{"compound": "amorphous In-Ga-Zn-O (In:Ga:Zn = 3:2:1)", "system": "In atom (bonded to 5 O and 1 H; to 6 O without the defect; 2.26 Å from the defect) at an O vacancy holding one H (charge +1; as H on metal; the missing O was bonded to 2 In, 1 Ga and 1 Zn; nearest metals Ga at 1.9 Å, Zn at 2.1 Å, In at 2.3 Å, In at 2.7 Å and In at 3.2 Å)", "method": "r²SCAN", "remark": "not checked against measurements; a learned potential made the glass; without the cell's charged background, about 0.2 eV higher per unit of positive charge; with the core hole its sign may differ", "initial-state indium 1s core-electron binding energy minus its mean value in the film without defects [eV]": 0.67, "change in the atom's initial-state In 1s binding energy on introducing the defect [eV]": 0.29}
{"compound": "(10-14) surface of MnCl2", "system": "reaction Mn(SMe2)* + 2 Cl* → Mn vacancy + MnCl2(SMe2)(g) at a top Mn atom (originally bonded to 5 Cl), surface area of 1.58 nm² per cell", "method": "rev-vdW-DF2//r2SCAN+rVV10", "remark": "not checked against measurements", "etch product desorption energy [eV]": 2.34}
{"compound": "alpha-Al2O3", "space_group": "R-3c", "system": "C on Al's site next to Zn on Al's site, charge +3, spin 3/2, about C3 symmetry, nucleus: C with 3 O at 1.29 Å, part of the defect, 2.86 Å from the atom with the most spin", "method": "r2SCAN on HSE06 geometries", "remark": "a state with opposed spins is lower; the ground state is unsure", "Voronoi spin population of the atom [electrons]": 0.001}
{"compound": "Al3O3N (amorphous)", "system": "reaction Al-O + HBr → Al-Br + H-O of one molecule with one Al-O bond, at one Al–O bond (1.74 Å) chosen for its low-lying transition state, where the attacked Al has 2 O and 2 N neighbors and the leaving O has 3 Al, at 90° and 124° to the bond", "method": "r2SCAN+rVV10", "remark": "a learned potential made the glass", "calculated HOMO–LUMO gap at Γ of the initial molecule-free cell [eV]": 3.63}
{"compound": "bare β-Ga2O3(010)", "system": "surface Ga atom (bonded to 3 O, and to Cl of the adsorbate; level with the adsorbate-free surface's top heavy atom) beside intact adsorbed MoO2Cl2, coverage 0.73 per nm²", "method": "r2SCAN ΔSCF on r2SCAN+rVV10 geometries", "remark": "its lab check passed, but had no case like this; the surface is metastable, as it has a lower form; its calibration, in a metal, may not carry over; at best metastable, as a reacted form is lower", "Ga 2p3/2 binding energy (referenced to the vacuum level of the adsorbate-free surface, calibrated to one measured line) [eV]": 1123.17}
{"compound": "zincite (ZnO)", "system": "substitutional Re on the Zn site, total magnetic moment 2 μB for q = +3 and 3 μB for q = +2", "method": "HISS", "generalized coordinate change ΔQ, charge states +3/+2 [amu^½ Å]": 3.80, "maximum ionic displacement between the +3 and +2 charge states [Å]": 0.23}
{"compound": "silicon (100)-(2×1) with a single bromine on each dimer atom, after 5.1 Br per nm² are replaced by fluorine", "system": "surface area of 1.18 nm² per cell", "method": "r2SCAN+rVV10", "nbb,broken per simulation cell": 0}
{"compound": "InAlP2", "space_group": "P-4m2", "system": "Hf on In's site", "method": "r2SCAN with HSE06 band edges + a polaron self-interaction correction", "remark": "such peaks were too low in GaN; this method missed its lab check on levels", "emission maximum assuming radiative hole capture by a center of charge 0 [eV]": 1.54}
{"compound": "amorphous In-Ga-Zn oxide (In:Ga:Zn = 4:1:1)", "system": "Zn atom (neighbours O at 1.97, 2.09, 2.12 and 2.21 Å; H at 1.64 Å; nearest metal In at 2.79 Å; 1.64 Å from the defect) at interstitial H (charge -1; as H on metal; nearest metals Zn at 1.6 Å, In at 1.9 Å, Ga at 2.8 Å, In at 2.9 Å and Ga at 3.0 Å)", "method": "r²SCAN", "remark": "such values missed their lab check; a learned potential made the glass; usually not the lowest form at this charge; includes a lasting rearrangement of the glass", "nuclear quadrupole coupling constant C_Q of ⁶⁷Zn [MHz]": 29.2, "quadrupolar asymmetry": 0.83}
{"compound": "anatase TiO2", "space_group": "I41/amd", "system": "N on O's site, net spin 0 μB at charge +5 and 1 μB at charge +4", "method": "r²SCAN", "remark": "it has rearranged away from the named sites; one charge is never the lowest (negative U); such values missed their lab check", "Franck–Condon shift dFC in charge state +5, from the geometry of charge state +4 [eV]": 1.29, "Huang–Rhys factor S for relaxation in charge state +5 from the geometry of charge state +4": 26, "ħΩ (charge +5, +5/+4 configuration coordinate) [meV]": 45, "ħΩ (charge +4, +5/+4 configuration coordinate) [meV]": 46}
{"compound": "monoclinic HfO2(010) between TiN(001) electrodes with 7.5 more O per nm²", "system": "Hf atom (bonded to 6 O at 2.02 to 2.19 Å; 2.0 Å from the defect's centre; 3.4 Å into the monoclinic HfO2(010) from the electrode's outer plane) at an O vacancy (4.1 Å into the monoclinic HfO2(010) from the electrode's outer plane) in a stack", "method": "LAK ΔSCF on r2SCAN geometries", "remark": "atoms' shifts narrowly missed their lab check; one small model of the interface; includes a wider rearrangement of the stack; atoms move off their sites; the defect has rebonded away from its first site; a lower structure may be missing; the shift's zero is unsure by a few tenths of an eV; the frozen core made Hf's shifts 21% too large in test molecules", "Hf 4f CLS vs. the average BE 3–5.5 Å from the metal in defect-free m-HfO2(010) [eV]": 0.17}
{"compound": "beta-Si3N4", "space_group": "P63/m", "system": "vacancy of Si next to interstitial H, net spin 1 μB at charge 0 and 0 μB at charge -1", "method": "HISS", "remark": "such values missed their lab check", "vertical emission energy for recombination of a conduction band electron with the defect in charge state 0 [eV]": 3.98, "vertical photoionization energy for electron emission from charge state -1 [eV]": 5.94, "classical (Franck-Condon) emission energy for radiative hole capture at charge -1 [eV]": 0.68, "E_opt (vertical), hole photoionization to the valence band from charge 0 [eV]": 2.64}
{"compound": "cubic diamond (C)", "system": "substitutional Be atom next to a substitutional Be atom, 0 charge state, spin-1, near-C_3v symmetry", "method": "DD-PBE0 on HSE06 geometries", "combined contribution of all beryllium atoms to the net spin magnetisation [electrons]": 0.18, "combined contribution of all carbon atoms to the net spin magnetisation [electrons]": 1.81}
{"compound": "amorphous SiO2 capacitor with Mo(110) electrodes and 1.8 excess O atoms per nm²", "system": "Si atom (bonded to 4 O at 1.57 to 1.67 Å; 3.0 Å from the defect's centre; 4.5 Å into the amorphous SiO2 from the electrode's outer plane) at Mg on Si's site (3.2 Å into the amorphous SiO2 from the electrode's outer plane) in a stack", "method": "PBEsol ΔSCF on r2SCAN geometries", "remark": "atoms' shifts narrowly missed their lab check; one small model of the interface; the stack has a lower, rebuilt form; includes a wider rearrangement of the stack; the frozen core made Si's shifts 12% too large in test molecules", "Si 2p core-level shift (CLS) referenced to the same atom in the defect-free cell [eV]": -0.48, "contribution of initial-state effects to the silicon 2p XPS shift compared with the same atom without the defect [eV]": -0.74, "contribution of final-state screening to the silicon 2p XPS shift compared with the same atom without the defect [eV]": 0.26}
{"compound": "HfO2", "system": "recoiling O atom, monoclinic baddeleyite structure, axes a < b < c, β = 99°, bonded to 4 Hf, 192-atom cell at 0 K, kicked about 3° off the line of one of its bonds, away from that neighbour, 43° from pointing at a bonded neighbour, 129° from the c axis, on a line that passes 0.9 Å from the O atom 3.7 Å ahead, one trajectory after a recoil of 35.7 eV", "method": "RPBE on r2SCAN geometries", "remark": "not checked against measurements", "trajectory's peak potential energy above that of the defect-free crystal [eV]": 25.78}
{"compound": "Ni", "space_group": "Fm-3m, cubic", "system": "B in an interstitial position, ferromagnetic host, exposed to B2H6 and H2 at 1 bar each, provided no compound precipitates", "method": "PBEsol on rescaled RPBE geometries", "remark": "the same calculation in RPBE missed its lab check on heats of solution; beyond the dilute limit, so only a formal value", "log10 of the equilibrium concentration of dissolved B in atoms per host atom at 100 °C": 4.6, "log10 of the equilibrium concentration of dissolved B in atoms per host atom at 400 °C": 4.8, "log10 of the equilibrium concentration of dissolved B in atoms per host atom at 800 °C": 5.0}
{"compound": "amorphous In-Zn oxide (In:Zn = 2:1)", "system": "In atom (bonded to 5 O; 3.59 Å from the defect) at an O vacancy (charge +2; the missing O was bonded to 3 In and 1 Zn; nearest metals In at 2.3 Å, In at 2.5 Å, In at 2.6 Å, In at 2.8 Å and Zn at 2.9 Å)", "method": "LAK on r2SCAN geometries", "remark": "such values missed their lab check, which had only other elements; a learned potential made the glass; includes a lasting rearrangement of the glass; the sign means little, as η is near 1", "C_Q (e²qQ/h) of ¹¹⁵In [MHz]": 161}
{"compound": "(11-20) surface of α-AlF3", "system": "reaction AlBr* + F* + HBr(g) → AlBr2* + HF(g) at a top Al atom (originally bonded to 5 F), surface area of 1.39 nm² per cell", "method": "RPBE//r2SCAN+rVV10", "remark": "not checked against measurements; a state may be metastable", "reaction energy ΔE for taking up the ligand [eV]": 1.05}
{"compound": "W adatom on bare AlN(10-10)", "method": "HSE06//r2SCAN+rVV10", "remark": "the same calculation in r2SCAN+rVV10 missed its lab check on barriers; assumes that the spin changes freely along the path", "hopping diffusion barrier along the second easiest direction [eV]": 1.950}
{"compound": "gas-phase reaction SiCl3(CH2CH2CH3) + Si(OH)(OSiH3)3 → SiCl2(OH)(CH2CH2CH3) + SiCl(OSiH3)3", "system": "second reactant: a molecular model of a lone silanol; surface modeled: silica", "method": "ωB97X-D3(BJ)", "entropy change of the reaction at 298 K and 1 bar [J/(mol K)]": -5.4}
{"compound": "O_i in a-Ga-Zn-O (Ga:Zn = 2:1)", "system": "at a site where it rests at charge 0 as a peroxide ion, with O bonded to Ga at 1.95 Å, Zn at 2.03 Å, Ga at 2.03 Å, and O bonded to Ga at 1.99 Å, Zn at 2.22 Å", "method": "HISS", "remark": "a learned potential made the glass; not checked against measurements, and a related check on crystals missed; a single hole may be bound too weakly; one site in one model; includes a lasting rearrangement of the glass; a lower form of another sort isn't counted", "(−1/−2) defect level below the bottom of the conduction band [eV]": 3.02, "(−1/−2) defect level above the top of the valence band [eV]": 1.10}
{"compound": "bare W(110)", "system": "one impact of a neutral 75 eV Ar atom, incident along the normal, on a line that passes 0.87 Å from W at the top and 0.84 Å from W 2.1 Å below the top, slab at 0 K, depths below the host's highest atom, negative above it", "method": "r2SCAN molecular dynamics", "remark": "one trajectory, not a mean", "total kinetic energy of the slab atoms after 0.7 fs [eV]": 0.00, "total kinetic energy of the slab atoms after 4.1 fs [eV]": 0.00, "total kinetic energy of the slab atoms after 7.5 fs [eV]": 0.00, "total kinetic energy of the slab atoms after 10.9 fs [eV]": 0.00, "total kinetic energy of the slab atoms after 14.4 fs [eV]": 0.03, "total kinetic energy of the slab atoms after 18.4 fs [eV]": 2.86}
{"compound": "initially clean amorphous InGaZnO4 with 3.4 O atoms per nm² each replaced by 2 F", "system": "surface area of 1.16 nm² per cell", "method": "r2SCAN+rVV10", "remark": "a rebuilt layer, which a real surface needn't reach; from a provisional projection; one patch of a glass that a learned potential made", "initial mean ICOHP of intact In–O backbonds, surface In later bonded to 1 added F [eV]": -4.69}
{"compound": "zircon-type HfSiO4", "system": "substitutional B on the Si site next to a Si-on-Hf antisite, charge -2, spin 1/2, about Cs symmetry, nucleus: B with 4 O at 1.46 to 1.54 Å, part of the defect, 2.41 Å from the atom with the most spin", "method": "r2SCAN on HSE06 geometries", "boron-11 quadrupole coupling constant (QCC) [MHz]": 0.74, "Voronoi spin population of the atom [electrons]": 0.001}